First-principles data

crystal	space group	case	method	remark	Ca–As interatomic distance (4 closest As neighbours) [Å]	radial force constant k$_{r}$ between Ca and each of its 4 nearest As neighbours [eV/Å²]
zinc-blende GaAs	F-43m	Ca on Ga's site, charge -1	GGA-PBEsol	from a small supercell, whose images affect the defect strongly	2.71	5.9